Al1 C2 Ge1 Nb4(11-20) surface in P-6m2, d_slab = 4.7 Å by DFT-r2SCAN → theoretical band-gap energy 0.00 eV